| Compound | Space group | System | Method | Remark | Result |
|---|---|---|---|---|---|
| amorphous ternary oxide containing indium and gallium in a mole ratio of 3 to 1 | - | metal with the most spin at an O vacancy (charge +1) | r²SCAN | not checked against measurements; a learned potential made the glass; this method's Ga and In couplings were 30 to 70% too small in two measured radicals; the isotropic part lacks core polarization; such forms are almost never the stable ones; some sites may ionize in a larger cell | average isotropic hyperfine coupling of gallium-69 over 10 sites where that is Ga 1576 MHz; isotropic ⁶⁹Ga hyperfine coupling, lowest of 10 sites where that is Ga 991 MHz; maximum isotropic hyperfine coupling constant of ⁶⁹Ga over 10 sites where that is Ga 2249 MHz; scatter (1σ) of the isotropic ⁶⁹Ga hyperfine coupling over 10 sites where that is Ga 423 MHz |
| the reaction N2H4* → NH2NH* + H* on Ru(10-15) precovered with 2.4 Me-amd per nm² | - | 1.69 nm² cell, Me-amd: N,N'-dimethylacetamidinate | harmonic transition-state theory on r²SCAN+rVV10//rev-vdW-DF2 | the same calculation in rev-vdW-DF2 missed its lab check on clean surfaces' barriers; the barrier may be too high, as the path starts above the reactants' lowest state; any barrier to entering the layer is left out | base-10 logarithm of the reaction probability per incident gas molecule at 300 °C, if not blocked by the layer 0.0 |
| amorphous ternary oxide containing indium and zinc in a mole ratio of 1 to 5 | - | O atom (bonded to 2 In and 2 Zn; 3.43 Å from the defect) at an O vacancy holding one H (charge +1; as H on metal; the missing O was bonded to 4 Zn; nearest metals Zn at 1.9 Å, Zn at 2.0 Å, Zn at 2.1 Å, Zn at 2.1 Å and Zn at 3.5 Å) | r²SCAN | not checked against measurements; a learned potential made the glass; without the cell's charged background, about 0.2 eV higher per unit of positive charge; with the core hole its sign may differ | initial-state O 1s binding energy relative to the average for oxygen in the defect-free film 0.42 eV; defect-induced initial-state shift in the O 1s binding energy of the same atom 0.25 eV |
| dipalladium silicide | #189 | Sb_i defect | RPBE on r²SCAN geometries | not checked against measurements; a lower, disordered structure isn't counted | dissolution energy of Sb, referenced to bulk Sb 1.01 eV |
| scission of the Si-N bond of SiF3-NHSi(NH2)3 (a Si3N4 model cluster) by OH⁻ in aqueous solution | - | associative pathway, 3 additional explicit waters, etchant concentration 1 mol/L | PBE0-D3(BJ)/SMD//B3LYP-D4 | this method missed its lab check; the change with temperature is unreliable; ωB97M-V's Si-N barriers are far below those from measured etch rates | log10 of the pseudo-first-order Eyring rate constant per bond in s⁻¹ at 80 °C and 1 mol/L etchant 4.8 |
| IGZO | #160 | Ag_Zn defect, ordered approximant, 1e20 defects/cc, each with charge +1, excl. free-carrier scattering, directional avg. | r²SCAN + T-matrix and Boltzmann transport | this method missed its lab check on dopants that give free carriers; the defect's scattering is probably a little low; the real, disordered material conducts heat much less well | κ_lat(200 K) 29.0 W m-1 K-1; κ_lat(400 K) 13.5 W m-1 K-1; κ_lat(600 K) 8.92 W m-1 K-1 |
| breaking of the Mo-O bond in a cluster model of MoO3, MoO2(OH)-OMoO2OH, on reaction with HF2⁻ in the aqueous phase | - | with 1 additional explicit H₂O, etchant 1 mol/L, path beginning with the incoming ligand binding to the metal | r²SCAN-D4/SMD//B3LYP-D4 | this method missed its lab check; the change with temperature is unreliable; the metal has fewer neighbors than in many solids, so may react far more easily than its film; the metal may hold too few waters; with so few waters the barrier may be far off; ωB97M-V's barriers on metals are below measured ones; forms with a further bridge, which can be much lower, were left out | log10 of the pseudo-first-order Eyring rate constant per bond in s⁻¹ at 80 °C and 1 mol/L etchant 9.3 |
| 2H-MoS2 (P63/mmc) with Ru on 4.17% of the Mo sites (7.7×10²⁰ cm⁻³) | - | bulk layered crystal, periodic array of neutral dopants, at the undoped r2SCAN+rVV10 lattice, site symmetry mm2, no spin-orbit coupling | TASK on r²SCAN+rVV10 geometries | not checked against measurements; another form is close in energy, and other methods may prefer it; the valence band edge is ill-defined | dopant-induced energy shift of the lowest-lying state split from the valence-band edge -0.104 eV; share of the valence-band-edge spectral weight in the lowest split level 78 %; dopant-induced energy shift of the second-lowest-lying state split from the valence-band edge 0.199 eV; spectral weight w of the second-lowest-lying state split from the VB edge 18 % |
| gaseous BMe2(tBu) | - | name: (tert-butyl)dimethylborane | ωB97X-D3(BJ) | - | zero-point energy correction 5.434 eV |
| solution equilibrium [TiO(OH)4]^2- + C2H5NO2 <=> [TiO(C2H3NO2)(OH)2]^2- + 2 H2O with water as the solvent | - | ligand, in any protonation state: acetohydroxamate | r²SCAN-D4/SMD//B3LYP-D4 with no outer waters | not checked against measurements, and ωB97M-V/SMD's mean absolute error on binding constants is 9.3 log units | log K at 25 °C 9.4 |
| hafnium zirconate | #7 | Ta_Hf–V_O complex, polar orthorhombic phase, Hf and Zr in alternate (001) planes, charge -2, spin 1/2, on the O site with 1 Hf and 2 Zr at a mean 2.11 Å, about C1 symmetry, nucleus: O with 2 Hf at 2.13 to 2.24 Å and 2 Zr at 2.16 to 2.24 Å, 5.15 Å from the atom with the most spin | r²SCAN on HSE06 geometries | in a test radical the isotropic part was over 25% off the all-electron value | isotropic ¹⁷O hyperfine constant A_iso -8.84 MHz; ¹⁷O dipolar hyperfine coupling T (A∥ = a_iso + 2T) -1.46 MHz |
| grain boundary diffusion of Zr along the Σ5 (210)[001] symmetric tilt grain boundary in fcc Cu | - | - | r²SCAN | this method missed its lab check; may depend on the cell's width | Zr_Cu–V_Cu pair migration barrier along [1-20] 2.04 eV; barrier to zirconium migration by an interstitial or interstitialcy mechanism along [001] 1.44 eV |
| bond scission of adsorbed CF3CHO that gives CF3CO* and H* on iridium (100) | - | - | harmonic transition-state theory on optB88-vdW//rev-vdW-DF2 | the same calculation in rev-vdW-DF2 missed its lab check on barriers; no saddle was found on the path | log10 kb (s⁻¹ per site, unit coverages) at 300 °C 5.0; log₁₀ of the surface reaction probability per collision from the gas phase at 300 °C 0.0 |
| amorphous In-Ga-Zn oxide (In:Ga:Zn = 10:1:1) | - | In atom (bonded to 6 O; 2.36 Å from the defect) at an O vacancy (charge +2; the missing O was bonded to 3 In; nearest metals In at 1.8 Å, In at 2.4 Å, In at 2.5 Å, In at 3.2 Å and In at 3.3 Å) | r²SCAN | not checked against measurements; a learned potential made the glass; without the cell's charged background, about 0.2 eV higher per unit of positive charge; with the core hole its sign may differ | initial-state In 1s binding energy relative to the average for indium in the defect-free film -0.06 eV; defect-induced initial-state shift in the In 1s binding energy of the same atom 0.38 eV |
| the product complex of the gas-phase protolysis NbCp(CO)4 + HI → NbI(CO)4 + CpH | - | singlet | PBE0-D3(BJ)//ωB97X-D3(BJ) | not checked against measurements | relative enthalpy at 298 K (vs. separated reactants) -0.2 kJ/mol |
| boron nitride | #216 | N knock-on, PKA bonded to 4 B, 184-atom supercell, T = 0 K, recoil about 3° off [-1-1-1] and 3° from the direction to a bonded neighbor, impact parameter 0.1 Å with the B atom 1.6 Å ahead | r²SCAN molecular dynamics | not checked against measurements | TDE for any surviving defect 93.0 eV; TDE for Frenkel pair production (PKA or any other atom) 93.0 eV |
| amorphous In-Zn oxide (In:Zn = 2:1) | - | O atom (bonded to 4 In at 2.11 to 2.25 Å), defect-free, quenched sample 3 | r²SCAN | such values missed their lab check; a learned potential made the glass | C_Q (e²qQ/h) of ¹⁷O -1.93 MHz; EFG tensor asymmetry 0.79 |
| SiO2 on Si3N4 | - | added Cl atom (bonded to 2 Si at 2.12 to 2.20 Å with an angle of 102°; 1.9 Å into the amorphous SiO2 from the interface) at an N vacancy with added Cl (charge +2; 1.9 Å into the amorphous SiO2 from the interface) in a stack | r²SCAN ΔSCF on HSE06 geometries | atoms' shifts narrowly missed their lab check; one small model of the interface; atoms move off their sites | Cl 2p3/2 BE vs. amorphous Si3N4 VBM (calibrated to one measured line) 201.46 eV |
| reaction RuCp2* → Ru(Cp)* + (Cp)* on Al-terminated RuAl(100) precovered with 5.0 C2H5 per nm² | - | surface cell area 1.61 nm² | harmonic transition-state theory on optB88-vdW//rev-vdW-DF2 | the same calculation in rev-vdW-DF2 missed its lab check on clean surfaces' barriers; a lower path may have been missed; DFT didn't follow the whole path; may be too fast, as any rise to the separated fragments isn't counted | base-10 logarithm of the forward reaction rate constant in s⁻¹ at 200 °C -19.4; base-10 logarithm of the forward reaction rate constant in s⁻¹ at 300 °C -14.0; base-10 logarithm of the forward reaction rate constant in s⁻¹ at 400 °C -10.2; base-10 logarithm of the reaction probability per incident gas molecule at 300 °C, if not blocked by the layer -25.2 |
| amorphous 1:2:1 indium-gallium-zinc oxide | - | O atom (bonded to 2 Ga and 1 Zn; 2.81 Å from the defect) at interstitial H (charge +1; as a hydroxyl; nearest metals Ga at 2.3 Å, In at 2.6 Å, Ga at 2.8 Å, Ga at 2.8 Å and Ga at 2.9 Å) | r²SCAN | such values missed their lab check; a learned potential made the glass | C_Q (e²qQ/h) of ¹⁷O 4.84 MHz; EFG tensor asymmetry 0.75 |
| the reaction Al(C2H5)3Cl* + TiCpCl2* → Ti(C2H5)CpCl2* + Al(C2H5)2Cl* on Al-terminated Al3Ti(110) | - | - | harmonic transition-state theory on rev-vdW-DF2 | this method missed its lab check on barriers; a bond is so stretched that an adsorbate may be little more than its pieces; only an estimate, as no saddle converged | log10 kb (s⁻¹ per site, unit coverages) at 300 °C -0.1 |
| interstitially incorporated Pd in amorphous Cu50Zr50 | - | seeded in the largest open-volume sites and relaxed, site-averaged | RPBE on r²SCAN geometries | not checked against measurements; a learned potential made the glass | heat of solution relative to bulk Pd -0.73 eV |
| bare m-ZrO2(-111) surface | - | surface O atom (bonded to 3 Zr, and to Ti of the adsorbate; 1.1 Å below the adsorbate-free surface's top heavy atom) beside reacted Ti(OiPr)4 (split into C9H21O3Ti (on O and Zr) and C3H7O (on Zr)), θ = 0.56 nm⁻² | r²SCAN+rVV10 | other products may be lower | shortest O–Zr bond length 2.16 Å; longest O-Zr bond distance 2.20 Å; d(O–Ti_ads) 2.12 Å |
| clean GaAs(110) | - | O atom (bonded to O, and to 2 Ga of the surface) of intact adsorbed O2, θ = 0.74 nm⁻² | r²SCAN ΔSCF on r²SCAN+rVV10 geometries | not checked against measurements; a bond of the surface opens | initial-state contribution to the oxygen 1s chemical shift from oxygen with 2 bonded hydrogen neighbours in H2O vapour 2.05 eV |